Computed values

r²SCAN+D3(BJ)-ATM run on YPdAs (space group Pnma), (100) surface, 10.4 Å film finished: E_vac − EF = 2.52 eV
PBEsol run on Sc₂HfPd₃Ge₃(010) (space group Amm2), 5.8-Å-thick slab finished: E_vac − EF = 3.59 eV
HSE06 run on Ba₃Au, (112̄0) surface slab, thickness: approx. 14 Å finished: E_vac − EF = 2.39 eV
HSE06 run on NbRu₅Si₄(101) (space group P4/mmm), 8.6-Å-thick slab finished: E_vac − EF = 4.01 eV
r2SCAN run on TiRu5Al4 (space group P4/mmm), (110) surface, 4.2 Å film finished: E_vac − EF = 4.67 eV
LDA+U run on SrMgZn, (001) surface slab, about 8 Å thick, orientation given in the ordered crystal's axes, with calcium in place of the outermost strontium (remark: doubtful) finished: E_vac − EF = 2.73 eV
optB88-vdW run on Ni₆SnTe₂(100) (space group I4mm), 7.5-Å-thick slab finished: E_vac − EF = 4.71 eV
mBEEF run on Sc₂ZnAl(110) (space group P4/mmm), 4.7-Å-thick slab finished: E_vac − EF = 3.67 eV
HISS run on Cu₇Zn₂, (101̄0) surface slab, t ≈ 12 Å, outermost Cu atoms replaced with Ag (remark: doubtful) finished: E_vac − EF = 4.60 eV
PBEsol run on Ti2TaGe2 (space group P4/mbm), (100) surface, 6.8 Å film finished: E_vac − EF = 4.18 eV
PBEsol run on CrMnSe₄, two-dimensional crystal finished: E_vac − EF = 5.31 eV
HSEsol+SOC run on Sc₃Ta₂NbC₆(010) (space group C2/m), 9.5-Å-thick slab finished: E_vac − EF = 3.69 eV